Calculated properties

ordered Mg0.5Zn0.25Cd0.25Te [Pm, no. 6] | r2SCAN+SOC | V/N: 33 A^3/atom
Zr2AgIn [Pmmm] | r2SCAN | N(E) within ~0.2 eV of E_F: 0.811 states/eV per atom | Fermi velocity averaged over the Fermi surface: 4.446 10⁵ m/s | orientationally averaged unscreened plasma frequency: 5.155 eV | direction-averaged resistivity scaling figure of merit (ρ_0λ): 10.16 10⁻¹⁶ Ω m²
AlSc3Ru2 [P4/mmm, no. 123] | AM05 | E_form: -0.5 eV per atom
ordered ZrRhAs0.25P0.75 [P-43m, no. 215] | LDA | computed electronic band gap: 1.4 eV
SrCoF6 [R-3m, no. 166], ε_[1-100] = +2.25%, uniaxial | HSE06 (remark: doubtful: a missing or small moment may come from starting with too little spin, or none) | maximum local spin moment: 1.120 Bohr magnetons
Ca6ZrS8 [Fm-3m, no. 225] | r2SCAN | electron effective mass m*: 0.66 m_0
RbInO2 [R-3m, no. 166] | r2SCAN | ε(0): 11
In3O4I [P4/mmm, no. 123] | PBEsol | V/N: 17 A^3/atom
Ti2Al3 [C2/m, no. 12] | PBEsol | E_form: -0.3 eV per atom
HfZrTa2Ge2 [I4mm] | HSE12s | N(E) within ~0.2 eV of E_F: 0.341 states/eV per atom
Sr2Bi2O7 [Imma], -1% biaxial strain in the (010) plane | HSE06 | lowest zone-center optical phonon frequency (negative if imaginary): 55.35 1/cm
SbGa3P3As [R3m, no. 160] | r2SCAN+SOC | N(E) within ~0.2 eV of E_F: 0.320 states/eV per atom
PbCd5Te3S3 [P1, no. 1] | HSE06 | computed electronic band gap: 1.9 eV
ZrPtSn [F-43m], +1.5% uniaxial strain along [001] | PET-OMAD-S (machine-learned potential) | lowest zone-center optical phonon frequency (negative if imaginary): 161.9 1/cm
ScAs3S6 [R3m] | SCAN | electron effective mass m*: 0.24 m_0
PtZnSi4N4 [P42/mcm, no. 132] | PBEsol (remark: without LO-TO splitting) | top zone-centre optical mode: 1308 1/cm